Calculated properties

## MgRh2In (space group Cmcm)
SevenNet-0 (machine-learned potential) results
remark: doubtful: the cell and its end members may not have kept one structure
energy of mixing from Rh3In and Mg3In in the P63/mmc structure: -407.7 meV/atom